crystal & system & functional & Hf-O internuclear distance across the new bond in the optimized product structure [Å] \\
\hline
hydroxylated monoclinic HfO2(-111), with 2.3 terminal OH and 2.3 bridging OH per nm² & reaction (O)2Hf(NMe2)2* + H2O → (O)2Hf(NMe2)(OH)* + HNMe2 (co-reactant's ligand exchange; following O-H* + Hf(NMe2)4 → O-Hf(NMe2)3* + HNMe2 and then O-H* + O-Hf(NMe2)3* → (O)2Hf(NMe2)2* + HNMe2; the grafted Hf is bonded to four O of the surface), 1.31 nm² cell & r2SCAN+rVV10 & 1.94 \\